Within BLYP, YSc₆InN₈ (C2/m, monoclinic) (remark: doubtful: it includes the strain energy of another functional's geometry) is found to have an energy of formation of -1.8 eV/atom. Within r²SCAN+D3(BJ), Cu₂SnGeS₆ (R3, rhombohedral) is found to have a density of states within about 0.2 eV of the Fermi level of 0.605 states/eV per atom. RbCaVI₂Cl₄ (C2, monoclinic) (↑↓↑↓ spin stacking of (001) planes) was studied in WC, where its net moment equals 0.0 μB/atom. Within DFT (r2SCAN), Ag₅Al₄ (Immm, orthorhombic) (-2.4% (010) biaxial strain) is found to have a volume of 16 Å³/atom.